Calculated properties

1. α-Ti (#194), substitutional platinum (PtTi), 1 in 36: DFT-r2SCAN lattice parameter a 2.923 Å, c lattice constant 4.644 Å, mean dopant–neighbour distance over the 12 closest atoms 2.879 Å, volume change per atom -0.757 %
2. (010)-oriented Li₄CuNCl₂ surface (#71), 14.7 Å film: PET-MAD-S 1.6+D3(BJ) (machine-learned potential) surface energy γ 0.53 J/m2
3. Hf₃RuCu₂ (#123): r2SCAN-L (remark: doubtful: it includes the strain energy of another functional's geometry) E_f -0.32 eV per atom
4. Ba₆PtAs₂ (#2), platinum-site palladium (PdPt), 1 in 4: DFT-HSE06 near-Fermi-level density of states (DOS, window half-width ≈ 0.4 eV) 0.536 states/eV per atom
5. ordered In₀.₁₂₅Ga₀.₇₅Al₀.₁₂₅N (#216), neutral gallium self-interstitial (Gaᵢ), 32-atom cell, from the pure elements: DFT-r2SCAN E_f 8.50 eV
6. Ti3CrAl2C2 (P3m1), V substituting for Ti (site 3 of 3), 1 in 12: DFT-PBEsol near-Fermi-level density of states (DOS, window half-width ≈ 0.4 eV) 0.506 states/eV per atom
7. Ag2TcBr6 (R-3): optB88-vdW (remark: without LO-TO splitting) maximum zone-center phonon frequency (no LO-TO splitting) 216 1/cm
8. LiBC (P63/mmc), Zn substituting for B, 1 in 18: DFT-r2SCAN energy of substitution 5.27 eV